DFT results

When SrYMg4Pt2 [Amm2] (+2% [100] uniaxial strain, lateral dimensions fixed) is calculated with r²SCAN, the mean distance to the nearest neighbour is 2.831 Å, the shortest distance from Y to its first shell of neighbours is 2.992 Å and the longest distance from Y to its first shell of neighbours is 3.510 Å.
When Cr5Ge [Cmmm] (keeping the Cr5Si lattice) is calculated with r²SCAN, the mean distance to the nearest neighbour is 2.396 Å and the mean distance from the Ge site to its 14 nearest neighbours is 2.617 Å.
We ran r²SCAN on ordered Zr0.5Ti0.5N [C2/m] (-4.5% [100] uniaxial strain, lateral dimensions fixed) and found that its mean distance to the nearest neighbour is 2.141 Å, its shortest distance from Ti to its first shell of neighbours is 2.111 Å and its longest distance from Ti to its first shell of neighbours is 2.257 Å.
We ran r²SCAN on Mo3Co2Cu3 [R32] (on the lattice of Mo3Rh2Cu3) and found that its mean distance to the nearest neighbour is 2.513 Å and its mean distance from the Co site to its 12 nearest neighbours is 2.736 Å.
When Ti6P3Se4S2 [C2/m] (keeping the Hf6P3Se4S2 lattice) is calculated with r²SCAN+D3(BJ), the mean distance to the nearest neighbour is 2.507 Å and the mean distance from the Ti site to its 6 nearest neighbours is 2.548 Å.
When C6H6N2O4S [Cc] (+2.25% shear deformation between [001] and [010]) is calculated with HSE06+D3, the mean distance to the nearest neighbour is 1.180 Å, the shortest distance from O to its first shell of neighbours is 1.222 Å and the longest distance from O to its first shell of neighbours is 1.425 Å.
We ran PBEsol on SrTi2HfO6 [P-6m2] (keeping the SrAl2HfO6 lattice) and found that its mean distance to the nearest neighbour is 2.040 Å and its mean distance from the Ti site to its 6 nearest neighbours is 2.170 Å.
When ordered In0.5Ga0.375Al0.125As [P-4m2] (keeping the In4Ga3AlSb8 lattice) is calculated with r²SCAN, the mean distance to the nearest neighbour is 2.720 Å and the mean distance from the As site to its 4 nearest neighbours is 2.752 Å.
When Pt2Si [P-62m] (+4.5% shear deformation between [1-100] and [11-20]) is calculated with r²SCAN, the mean distance to the nearest neighbour is 2.401 Å, the shortest distance from Pt to its first shell of neighbours is 2.346 Å and the longest distance from Pt to its first shell of neighbours is 2.881 Å.
We ran r²SCAN on TiSe [Pnma] (ε_biax = -3.6% in the (001) plane, all other strains zero) and found that its mean distance to the nearest neighbour is 2.490 Å, its shortest distance from Ti to its first shell of neighbours is 2.490 Å and its longest distance from Ti to its first shell of neighbours is 2.921 Å.
When MnS [P63mc] (keeping the MgS lattice) is calculated with HSE06, the mean distance to the nearest neighbour is 2.448 Å and the mean distance from the Mn site to its 4 nearest neighbours is 2.450 Å.
We ran r²SCAN on YSc2In2N5 [R3m] (+2.25% [0001] uniaxial strain, lateral dimensions fixed) and found that its mean distance to the nearest neighbour is 2.321 Å, its shortest distance from Sc to its first shell of neighbours is 2.284 Å and its longest distance from Sc to its first shell of neighbours is 2.330 Å.
We ran HSE06 on RbHgTlCl6 [P312] (keeping the CsHgTlCl6 lattice) and found that its mean distance to the nearest neighbour is 2.719 Å and its mean distance from the Rb site to its 6 nearest neighbours is 3.493 Å.
When Sr3Hg2Sn2 [Immm] (keeping the Sr3Zn2Sn2 lattice) is calculated with PBEsol, the mean distance to the nearest neighbour is 2.975 Å and the mean distance from the Hg site to its 3 nearest neighbours is 2.706 Å.
We ran r²SCAN on Hf10PdPt [C2/m] (keeping the Ti10PdPt lattice) and found that its mean distance to the nearest neighbour is 2.716 Å and its mean distance from the Hf site to its 14 nearest neighbours is 2.965 Å.
We ran r²SCAN on Y2Mo2O7 [Fd-3m] (+2% biaxial strain in the (001) plane, other dimensions held) and found that its mean distance to the nearest neighbour is 2.102 Å, its shortest distance from O to its first shell of neighbours is 2.044 Å and its longest distance from O to its first shell of neighbours is 2.254 Å.
We ran r²SCAN on LaBi2O4Cl [P4/mmm] (ε_biax = +1% in the (001) plane, all other strains zero) and found that its mean distance to the nearest neighbour is 2.442 Å, its shortest distance from Cl to its first shell of neighbours is 3.462 Å and its longest distance from Cl to its first shell of neighbours is 3.995 Å.
We ran PBEsol on Hg3PdGa2Al3 [P-62m] (keeping the Mg3PdGa2Al3 lattice) and found that its mean distance to the nearest neighbour is 2.652 Å and its mean distance from the Hg site to its 11 nearest neighbours is 2.979 Å.
When Pd4Ag [R-3m] (+2% [11-20] uniaxial strain, lateral dimensions fixed) is calculated with r²SCAN, the mean distance to the nearest neighbour is 2.780 Å, the shortest distance from Pd to its first shell of neighbours is 2.776 Å and the longest distance from Pd to its first shell of neighbours is 2.858 Å.
When MgHg2Te3 [P-3m1] (keeping the CdHg2Te3 lattice) is calculated with r²SCAN, the mean distance to the nearest neighbour is 3.018 Å and the mean distance from the Mg site to its 6 nearest neighbours is 2.994 Å.
We ran r²SCAN on B2 HfRu [Pm-3m] (+3% uniaxial strain along [111], other dimensions held) and found that its mean distance to the nearest neighbour is 2.802 Å, its shortest distance from Hf to its first shell of neighbours is 2.802 Å and its longest distance from Hf to its first shell of neighbours is 2.877 Å.
When V5C3P2 [R-3m] (keeping the Ti5C3P2 lattice) is calculated with r²SCAN, the mean distance to the nearest neighbour is 2.211 Å and the mean distance from the V site to its first shell of neighbours is 2.150 Å.
We ran r²SCAN+D3(BJ) on C22H14N2O2S [C2/c] (ε_biax = +1.6% in the (100) plane, all other strains zero) and found that its mean distance to the nearest neighbour is 1.175 Å, its shortest distance from O to its first shell of neighbours is 1.434 Å and its longest distance from O to its first shell of neighbours is 1.434 Å.
We ran r²SCAN on PbSnGePAs [P1] (keeping the CdSnGePAs lattice) and found that its mean distance to the nearest neighbour is 2.509 Å and its mean distance from the Pb site to its 4 nearest neighbours is 2.875 Å.
We ran r²SCAN on Nb3CrC2N2 [P3m1] (on the lattice of Nb3MoC2N2) and found that its mean distance to the nearest neighbour is 2.174 Å and its mean distance from the Cr site to its 6 nearest neighbours is 2.136 Å.
We ran r²SCAN on Sc4AgNi2Cd [R-3m] (keeping the Sc4AgNi2Zn lattice) and found that its mean distance to the nearest neighbour is 2.797 Å and its mean distance from the Cd site to its 8 nearest neighbours is 2.852 Å.
We ran r²SCAN on NbV4Ir [F-43m] (keeping the NbV4Co lattice) and found that its mean distance to the nearest neighbour is 2.601 Å and its mean distance from the Ir site to its 16 nearest neighbours is 2.919 Å.
When Ge7C [P-43m] (ε_biax = +1.6% in the (111) plane, all other strains zero) is calculated with r²SCAN, the mean distance to the nearest neighbour is 2.251 Å, the shortest distance from Ge to its first shell of neighbours is 2.125 Å and the longest distance from Ge to its first shell of neighbours is 2.457 Å.
When FeO [P63/mmc] (↑↑↓) is calculated with PBEsol, the mean distance to the nearest neighbour is 2.011 Å.
When WAs2 [C2/m] (ε_biax = +2.4% in the (100) plane, all other strains zero) is calculated with r²SCAN, the mean distance to the nearest neighbour is 2.571 Å, the shortest distance from As to its first shell of neighbours is 2.464 Å and the longest distance from As to its first shell of neighbours is 3.004 Å.
We ran r²SCAN on Sc2SbTe [Pmmn] (keeping the Sc2SbSe lattice) and found that its mean distance to the nearest neighbour is 2.846 Å and its mean distance from the Te site to its 6 nearest neighbours is 2.887 Å.
We ran r²SCAN on ordered Au3In0.5Al0.5 [P4/mmm] (keeping the Pt6InAl lattice) and found that its mean distance to the nearest neighbour is 2.755 Å and its mean distance from the Au site to its 12 nearest neighbours is 2.796 Å.